Simulation summary

When LuAsO4 [I41/a] is calculated with DD-r2SCANH with spin-orbit coupling, the smallest vertical gap relative to the band gap Eg, both from DD-r2SCANH is 0.00 eV.

When m-NbLaO4 is calculated with DD-r2SCANH with spin-orbit coupling, the smallest vertical gap relative to the band gap Eg, both from DD-r2SCANH is 0.15 eV.

When double perovskite LuBa2SbO6 is calculated with DD-r2SCANH with spin-orbit coupling, the smallest vertical gap relative to the band gap Eg, both from DD-r2SCANH is 0.00 eV.

We ran DD-r2SCANH with spin-orbit coupling on MgLi2I4 [I-42m] and found that its smallest vertical gap relative to the band gap Eg, both from DD-r2SCANH is 0.00 eV.

When SnCaSiO5 [C2/c] is calculated with DD-r2SCANH with spin-orbit coupling, the smallest vertical gap relative to the band gap Eg, both from DD-r2SCANH is 0.12 eV.

When LiSbS2 [C2/c] is calculated with DD-r2SCANH with spin-orbit coupling, the smallest vertical gap relative to the band gap Eg, both from DD-r2SCANH is 0.03 eV.

When AgNa5Sb2S6 [Pm] is calculated with DD-r2SCANH with spin-orbit coupling, the smallest vertical gap relative to the band gap Eg, both from DD-r2SCANH is 0.03 eV.

We ran DD-r2SCANH with spin-orbit coupling on RuSr2H6 [Fm-3m] and found that its smallest vertical gap relative to the band gap Eg, both from DD-r2SCANH is 0.07 eV.